{"formula": "calcium palladium indium germanide Ca₃PdIn₃Ge₂", "sg": "P31m, No. 157", "case": "Pd_Ge (q = 0), supercell of 27 atoms", "xc": "GGA-PBEsol", "density of states within about 0.4 eV of the Fermi level [states/eV per atom]": 0.363}
{"formula": "Y₄Sc₄CdIn₂₃ intermetallic", "sg": "I4/mmm, No. 139", "xc": "GGA-PBEsol", "density of states within about 0.4 eV of the Fermi level [states/eV per atom]": 0.425}
{"formula": "MoMn₂Ga intermetallic", "sg": "P4/mmm, No. 123", "case": "W_Mo, x_W = 25%", "xc": "optB88-vdW", "density of states within about 0.4 eV of the Fermi level [states/eV per atom]": 1.023, "spin polarisation near the Fermi level [%]": -24.41, "largest spin moment on one atom [μB]": 0.313}
{"formula": "radium yttrium osmium oxide Ra₂YOsO₆", "sg": "I4/mmm, No. 139", "case": "V_Ra (q = 0), supercell of 40 atoms", "xc": "GGA-PBEsol", "remark": "not the ground state; doubtful: the moment doesn't fit the electron count, so bands are partly filled on this k-mesh", "density of states within about 0.4 eV of the Fermi level [states/eV per atom]": 0.392, "spin polarisation near the Fermi level [%]": 43.47, "net spin moment of the cell [μB]": 8.781, "largest spin moment on one atom [μB]": 1.047}
{"formula": "V₂CrMn intermetallic", "sg": "P4/mmm, No. 123", "xc": "HSEsol", "density of states within about 0.4 eV of the Fermi level [states/eV per atom]": 0.468}
{"formula": "Rh₃Pt intermetallic", "sg": "Pm3̄m, No. 221", "case": "V_Rh (q = 0), supercell of 32 atoms", "xc": "HSE", "density of states within about 0.4 eV of the Fermi level [states/eV per atom]": 0.990}
{"formula": "Ba2F5", "sg": "Ibam", "xc": "GGA-PBEsol", "density of states within about 0.4 eV of the Fermi level [states/eV per atom]": 0.964, "shear modulus (Hill average) [GPa]": 25.80, "Young's modulus (Hill average) [GPa]": 68.03, "Poisson's ratio (Hill average)": 0.319}
{"formula": "Ru₃NiAl₄ intermetallic", "sg": "I4/mmm, No. 139", "xc": "HISS", "density of states within about 0.4 eV of the Fermi level [states/eV per atom]": 0.267}
{"formula": "Mo₂Ta₂S₃Se₅", "sg": "Cm, No. 8", "xc": "vdW-DF-C09", "density of states within about 0.4 eV of the Fermi level [states/eV per atom]": 0.352}
{"formula": "TiPt₁₂In₃ intermetallic", "sg": "P4/mmm, No. 123", "case": "V_In (q = 0) (site 2 of 2), supercell of 32 atoms", "xc": "GGA-PBEsol", "density of states within about 0.4 eV of the Fermi level [states/eV per atom]": 0.684}
{"formula": "copper nickel tin antimonide CuNi₃Sn₂Sb", "sg": "Cm, No. 8", "case": "V_Cu (q = 0), supercell of 35 atoms", "xc": "LDA", "density of states within about 0.4 eV of the Fermi level [states/eV per atom]": 0.495}
{"formula": "hafnium zirconium nitride HfZr₂N", "sg": "Cmc2₁, No. 36", "xc": "GGA-PBEsol", "density of states within about 0.4 eV of the Fermi level [states/eV per atom]": 0.662}